Sr2ZrVO6 (P4/mmm)
functional: PBEsol
remark: doubtful: it includes the strain energy of another functional's geometry
formation enthalpy: -3.07 eV/atom

AuInO2 (P4/mmm)
functional: MACE-MPA-0 (machine-learned potential)
remark: doubtful: it includes the strain energy of another functional's geometry
formation enthalpy: -0.33 eV/atom

SbNbTe4 (P-6m2)
functional: LDA
remark: doubtful: it includes the strain energy of another functional's geometry
formation enthalpy: -0.15 eV/atom

LuIr3B2 (P6/mmm)
functional: PBE
remark: doubtful: it includes the strain energy of another functional's geometry
formation enthalpy: -0.63 eV/atom